[PBEsol] RhNi2Al3 (P4/mmm, No. 123) (remark: without LO-TO splitting): highest optical phonon frequency at Γ = 377 cm^-1
[PET-MAD-S 1.6 (machine-learned potential)] ScIrGa (Pnma, No. 62) (remark: without LO-TO splitting): highest optical phonon frequency at Γ = 258 cm^-1
[MACE-MPA-0 (machine-learned potential)] V2MoCr (Fm-3m, No. 225) (remark: without LO-TO splitting): highest optical phonon frequency at Γ = 264 cm^-1
[PBEsol] Sr2In3Bi2 (C2/m) (remark: without LO-TO splitting): highest optical phonon frequency at Γ = 139 cm^-1
[PET-MAD-S 1.6+D3(BJ) (machine-learned potential)] Te2As2Se (R-3m) (remark: without LO-TO splitting): highest optical phonon frequency at Γ = 226 cm^-1
[PET-OMat-S (machine-learned potential)] IrPdCuGa (F-43m, No. 216) (remark: without LO-TO splitting): highest optical phonon frequency at Γ = 206 cm^-1
[PBEsol] BaLaPd2Ga2 (P-3m1) (remark: without LO-TO splitting): highest optical phonon frequency at Γ = 175 cm^-1
[PET-MAD-S 1.6 (machine-learned potential)] CaIrIn2 (Cmcm, No. 63) (remark: without LO-TO splitting): highest optical phonon frequency at Γ = 192 cm^-1
[PBEsol] Li2HgSiSe4 (I-42m, No. 121) (remark: without LO-TO splitting): highest optical phonon frequency at Γ = 434 cm^-1
[PBEsol] Ge2Si2C (Cm, No. 8) (remark: without LO-TO splitting): highest optical phonon frequency at Γ = 733 cm^-1
[PBEsol] Zr2NbBi (P4/mmm, No. 123) (remark: without LO-TO splitting): highest optical phonon frequency at Γ = 207 cm^-1
[MEAM (force field)] Nb7Fe6 (R-3m, No. 166) (remark: without LO-TO splitting): highest optical phonon frequency at Γ = 304 cm^-1